Computed values

Within DD-PBE0 + transition-state theory with r2SCAN prefactors, interstitial H in amorphous In-Ge oxide (In:Ge = 5:1) (mean over sites) (remark: a learned potential made the glass; not checked against measurements; leaves out hops that are too fast for the theory, which lowers the mean) is found to have a log10 proton hopping rate [s⁻¹], lowest-E_a jump to a neighboring O, charge +1, 400 °C of 8.6.

an interstitial N2 molecule in amorphous In-Ga-Zn oxide (In:Ga:Zn = 4:2:3) (mean of void-adjacent sites) was studied in DD-PBE0 + transition-state theory with r2SCAN prefactors (remark: a learned potential made the glass; not checked against measurements; a lower hop is often missed; one hop doesn't show how mobile it is), where its lg of the lowest-barrier N2 hop rate in s⁻¹ at 100 °C and charge 0 equals -13.5, its lg of the lowest-barrier N2 hop rate in s⁻¹ at 250 °C and charge 0 equals -6.0 and its lg of the lowest-barrier N2 hop rate in s⁻¹ at 400 °C and charge 0 equals -1.9.

an interstitially incorporated O2 molecule in underdense amorphous InGaZnO4 (density 5.53 g cm⁻³) (mean of void-adjacent sites) was studied in HSE06 + transition-state theory with r2SCAN prefactors (remark: a learned potential made the glass; not checked against measurements; it may sooner change its charge at most sites; a lower hop is often missed; one hop doesn't show how mobile it is), where its lg of the lowest-barrier O2 hop rate in s⁻¹ at 100 °C and charge 0 equals -10.8, its lg of the lowest-barrier O2 hop rate in s⁻¹ at 250 °C and charge 0 equals -4.5 and its lg of the lowest-barrier O2 hop rate in s⁻¹ at 400 °C and charge 0 equals -1.1.

Within HISS + transition-state theory with r2SCAN prefactors, vacant O site in amorphous In–Hf oxide (In:Hf = 5:1) (site-averaged value) (remark: a learned potential made the glass; not checked against measurements; leaves out hops that are too fast for the theory, which lowers the mean) is found to have a lg(k/s⁻¹) of lowest-barrier vacancy hopping at 100 °C in charge state +2 of 4.1, a lg(k/s⁻¹) of lowest-barrier vacancy hopping at 250 °C in charge state +2 of 6.6 and a lg(k/s⁻¹) of lowest-barrier vacancy hopping at 400 °C in charge state +2 of 7.7.

(N2)_i in a-GaZnO (Ga:Zn = 2:1) (mean of void-adjacent sites) was studied in r2SCAN + transition-state theory (remark: a learned potential made the glass; not checked against measurements; a lower hop is often missed; one hop doesn't show how mobile it is), where its lg of the lowest-barrier N2 hop rate in s⁻¹ at 100 °C and charge 0 equals -6.0, its lg of the lowest-barrier N2 hop rate in s⁻¹ at 250 °C and charge 0 equals -0.8 and its lg of the lowest-barrier N2 hop rate in s⁻¹ at 400 °C and charge 0 equals 2.1.

an O vacancy with two H inside, in amorphous InGaZnO (cation ratio In:Ga:Zn = 3:1:2) (site-averaged value) was studied in r2SCAN + transition-state theory (remark: a learned potential made the glass; not checked against measurements), where its log10 of the hop rate (s⁻¹) for the lowest-barrier H jump between metal atoms, charge state 0, 100 °C equals 2.7 and its log10 of the hop rate (s⁻¹) for the lowest-barrier H jump between metal atoms, charge state 0, 250 °C equals 5.4.

Within HISS + transition-state theory with r2SCAN prefactors, oxygen vacancy in amorphous indium–silicon–zinc oxide (In:Si:Zn atomic ratio 3:1:2) (site-averaged value) (remark: a learned potential made the glass; not checked against measurements) is found to have a lg(k/s⁻¹) of lowest-barrier vacancy hopping at 100 °C in charge state +2 of 2.2, a lg(k/s⁻¹) of lowest-barrier vacancy hopping at 250 °C in charge state +2 of 5.4 and a lg(k/s⁻¹) of lowest-barrier vacancy hopping at 400 °C in charge state +2 of 7.1.

O interstitial in an amorphous In-Ga mixed oxide (In:Ga = 2:1 by moles of metal) (site-averaged value) was studied in HISS + transition-state theory with r2SCAN prefactors (remark: a learned potential made the glass; not checked against measurements; it may sooner change its charge at most sites; a lower hop is often missed), where its log10 k_hop, O-O bond passing to a different O pair via the lowest barrier, k in s⁻¹, q = 0, 100 °C equals -10.0, its log10 k_hop, O-O bond passing to a different O pair via the lowest barrier, k in s⁻¹, q = 0, 250 °C equals -3.3 and its log10 k_hop, O-O bond passing to a different O pair via the lowest barrier, k in s⁻¹, q = 0, 400 °C equals 0.3.

Within HISS + transition-state theory with r2SCAN prefactors, H_O in a-InGaSnZnO (In:Ga:Sn:Zn = 2:1:1:2) (site-averaged value) (remark: a learned potential made the glass; not checked against measurements; in r2SCAN it would probably ionise first at some sites) is found to have a log10 rate constant (s⁻¹) at 100 °C for transfer of H from metal to oxygen forming OH, lowest-barrier path, charge state +1 of -6.1, a log10 rate constant (s⁻¹) at 250 °C for transfer of H from metal to oxygen forming OH, lowest-barrier path, charge state +1 of -0.7 and a log10 rate constant (s⁻¹) at 400 °C for transfer of H from metal to oxygen forming OH, lowest-barrier path, charge state +1 of 2.4.

a-In-Ga-Zn-O (In:Ga:Zn = 3:2:1) containing an F_i defect (site-averaged value) was studied in DD-PBE0 + transition-state theory with r2SCAN prefactors (remark: a learned potential made the glass; not checked against measurements; a lower hop is often missed; one hop doesn't show how mobile it is), where its log10 of the F hopping rate in s⁻¹ over the lowest barrier, charge state -1, at 100 °C equals -0.3, its log10 of the F hopping rate in s⁻¹ over the lowest barrier, charge state -1, at 250 °C equals 3.5 and its log10 of the F hopping rate in s⁻¹ over the lowest barrier, charge state -1, at 400 °C equals 5.6.

F interstitial in an amorphous Ga-Zn mixed oxide (Ga:Zn = 5:1 by moles of metal) (site-averaged value) was studied in HSE06 + transition-state theory with r2SCAN prefactors (remark: a learned potential made the glass; not checked against measurements; a lower hop is often missed; one hop doesn't show how mobile it is), where its log10 of the F hopping rate in s⁻¹ over the lowest barrier, charge state -1, at 100 °C equals 1.4, its log10 of the F hopping rate in s⁻¹ over the lowest barrier, charge state -1, at 250 °C equals 4.7 and its log10 of the F hopping rate in s⁻¹ over the lowest barrier, charge state -1, at 400 °C equals 6.5.

Within r2SCAN + transition-state theory, interstitial O in amorphous In-Zn oxide (In:Zn = 1:5) (mean over sites) (remark: a learned potential made the glass; not checked against measurements; it may sooner change its charge at most sites; a lower hop is often missed) is found to have a log10 k_hop, O-O bond passing to a different O pair via the lowest barrier, k in s⁻¹, q = 0, 100 °C of 0.7, a log10 k_hop, O-O bond passing to a different O pair via the lowest barrier, k in s⁻¹, q = 0, 250 °C of 4.2 and a log10 k_hop, O-O bond passing to a different O pair via the lowest barrier, k in s⁻¹, q = 0, 400 °C of 6.2.